Simulation summary

Calculations on Ba₄Pt₂Br (#166) with r2SCAN+rVV10 yield a density of 6.20 g/cm³, an energy above competing phases of -11 meV/atom, a cohesive energy of 4.36 eV/atom and a states at Fermi level of 0.44 per eV per atom.
With r2SCAN+rVV10, we obtain for La3GdO (Pm-3m) a shear modulus of 29 GPa and a Young's modulus of 72 GPa.
Calculations on Sr₂La₂MgZr₃O₁₂ (#1) with r2SCAN meta-GGA yield a net magnetic moment of 0.00 μB per atom.
Calculations on Er2Rh3Si (R-3m) with r2SCAN meta-GGA (remark: 4f moments left out) yield a net magnetic moment of 0.00 μB per atom.
Calculations on CuCdGaS₃ (#9) with HSE06 hybrid DFT yield a calculated band gap of 1.75 eV.
Calculations on NiWO₄ (nickel(II) tungstate) (#14) with r2SCAN meta-GGA yield a formation energy of -1.91 eV per atom. Measurements on NiWO4 (P2/c) find a formation enthalpy of -270.9 kcal/mol (298 K).
Calculations on Sc₂CoAl₈ (#123) with r2SCAN meta-GGA yield a net magnetic moment of 0.00 μB per atom.
With r2SCAN+U, we obtain for CaFeSi₄O₁₀ (#130) a bulk modulus of 105 GPa.